DFT results

PET-OMat-S (machine-learned potential) predicts that PdNiGeSi (space group Pmc2₁, orthorhombic) has a bulk modulus K of 140 GPa. HSE predicts that TiPdIn (space group P6̄2m, hexagonal) has a bulk modulus K of 135 GPa. MEAM (force field) predicts that Ni₃Cu₄ (space group C2/m, monoclinic) has a bulk modulus K of 151 GPa. HSE gives RbKPtTe₂ (space group Imm2, orthorhombic) a bulk modulus K of 24 GPa. GGA-PBEsol predicts that Cs₂GeBr₄ClI (space group I4mm, tetragonal) has a bulk modulus K of 11 GPa. PET-MAD-S 1.6 (machine-learned potential) gives Sc₅CuSe₅S₃ (space group Cm, monoclinic) a bulk modulus K of 67 GPa. SevenNet-l3i5 (machine-learned potential) predicts that CdZn₂SSe₂ (space group Cm, monoclinic) has a bulk modulus K of 56 GPa. SevenNet-0 (machine-learned potential) gives Ti₂Pd₂GaSb (space group I4̄2d, tetragonal) a bulk modulus K of 114 GPa.